First-principles data

orthorhombic La6InGe2 (#71) was studied in r²SCAN, where its N_5d(EF) of La in states/(eV·La atom) equals 0.90, its N_4f(EF) of La in states/(eV·La atom) equals 0.075, its N_5s(EF) of In in states/(eV·In atom) equals 0.023, its N_5p(EF) of In in states/(eV·In atom) equals 0.22, its N_4s(EF) of Ge in states/(eV·Ge atom) equals 0.006 and its N_4p(EF) of Ge in states/(eV·Ge atom) equals 0.15.

Within r²SCAN, hexagonal Sc3CoSn (#194) is found to have a magnetization M of 0.00 μB/atom.

cubic Rb4Pa3UO12 (#229) was studied in r²SCAN, where its theoretical fundamental gap including spin–orbit effects equals 1.45 eV.

cubic Cs2SiF6 (#225) was studied in r²SCAN, where its mean atoms-in-molecules (AIM) basin volume for Cs equals 35.0 Å³, its mean atoms-in-molecules (AIM) basin volume for Si equals 2.3 Å³ and its mean atoms-in-molecules (AIM) basin volume for F equals 15.1 Å³.